Computed values

tetragonal Ni3Zn2Al [P4/mmm], uniaxial [110] strain of -1.2% by PBE → density of states within about 0.2 eV of the Fermi level 0.467 states/eV per atom, energy relative to the unstrained cell 0.388 meV/atom, uniaxial stress, positive in tension -0.806 GPa
hexagonal CuMg4As3 [P-6m2], external pressure of 6 GPa by PBEsol → density of states within about 0.2 eV of the Fermi level 0.272 states/eV per atom
hexagonal Tl3Al [P-6m2] by PW91 (remark: doubtful) → density of states within about 0.2 eV of the Fermi level 0.349 states/eV per atom
cubic TaC, (001) plane strained biaxially by -2.4%, remaining dimensions unchanged by PBE → density of states within about 0.2 eV of the Fermi level 0.306 states/eV per atom, mean Fermi velocity 9.778 10⁵ m/s, energy relative to the unstrained cell 36.28 meV/atom, mean in-plane stress, positive in tension -23.27 GPa